Simulation summary

hydroxylated α-Al2O3(0001) surface with 15.3 bridging OH groups per nm², band of the O-H stretch of weakly hydrogen-bonded OH bonded to two Al (one mode per cell) at the reacting site after the step O-H* + HfI4 → O-HfI3* + HI, supercell cross-section 1.4 nm² by rev-vdW-DF2 (remark: not checked against measurements; the product may have lower forms) -> infrared intensity (per cell, field normal to the surface) 6.7 km/mol